First-principles data

bare Ru(0001) versus amorphous SiO2 with 4.1 OH per nm², initial uptake of tricarbonyl(1,3-cyclohexadiene)ruthenium after the inhibitor trimethoxy(propyl)silane (100 Pa; a full layer wherever it stays), precursor at 10 Pa
functional: transition-state theory on optB88-vdW//r2SCAN+rVV10 (no better than guessing on published processes)
remark: r2SCAN+rVV10 missed its lab check on sticking probabilities; first steps on ideal surfaces, not a film's selectivity; one patch of a glass that a learned potential made; the limits are for a further step that takes 1 s or no time; the slab has a lower form; this approach missed its lab check on selectivity; uptake on Ru(0001) is rough; uptake on SiO2 may be too low
lower limit of log10 of the uptake rate on Ru(0001) over that on SiO2 (150 °C): -13.1
upper limit of log10 of the uptake rate on Ru(0001) over that on SiO2 (150 °C): -4.6